DFT results

Calculations on potassium hexafluorobismuthate(V) (P312) with PBEsol yield a lowest q = 0 optical phonon frequency ν$_{opt}$ (minus sign if imaginary) of 36.74 1/cm.